Calculated properties

Task: estimate the DFT (PBE) result for ordered PbZr0.5Ti0.5O3 (space group P4/mmm, #123) (at 3 GPa).
Answer: volume change -1.780 %

Task: estimate the DFT (PBEsol) result for HfSnSe4 (space group P-4m2, #115) (at 1 GPa).
Answer: volume change -1.483 %

Task: estimate the DFT (PBEsol) result for Sr2SnZrO6 (space group P4/mmm) (at 3 GPa).
Answer: volume change -1.759 %

Q: What does DFT (PBE) give for LaNi3Pb2 (space group P6/mmm, #191) (at 4.5 GPa)?
A: The volume change is -4.636 %.

Task: estimate the r2SCAN meta-GGA result for CuCdGaO3 (space group P3m1, #156) (at 8 GPa).
Answer: volume change -4.744 %

Q: What does r2SCAN meta-GGA give for Li13Sn5 (space group P-3m1, #164) (at 9 GPa)?
A: The volume change is -17.95 %.

Task: estimate the DFT (PBE) result for ordered K0.75Na0.25CuMoN2 (space group I-4m2, #119) (at 1.5 GPa).
Answer: volume change -2.323 %

Q: What does r2SCAN meta-GGA give for V2MoS6 (space group P4_2/mnm, #136) (at 10 GPa)?
A: The volume change is -7.104 %.

Q: What does PBE+D3(BJ) give for ordered In0.5Ga0.5S (space group P-6m2, #187) (at 0.5 GPa)?
A: The volume change is -1.611 %.

Task: estimate the DFT (PBEsol) result for Pb3ZrO5 (space group I4/mcm, #140) (at 3 GPa).
Answer: volume change -3.858 %

Q: What does rev-vdW-DF2 give for GaB5N3P3 (space group P-6m2, #187) (at 2 GPa)?
A: The volume change is -5.783 %.

Task: estimate the r2SCAN+D3(BJ) result for NbMoS3Se (space group P3m1, #156) (at 1 GPa).
Answer: volume change -2.078 %